Computed values

## InP (F-43m) with O on 6.25% of the P sites (1.2×10²¹ cm⁻³), periodic array of neutral dopants, at the undoped r2SCAN+rVV10 lattice, no spin-orbit coupling
LAK on r2SCAN geometries results
remark: not checked against measurements; its carriers are neither clearly free nor bound
host-core-aligned shift of the valence band maximum (VBM) with doping: -0.114 eV
fraction of spectral weight preserved at the valence band edge: 88 %
O character of the VBM: 1.7 %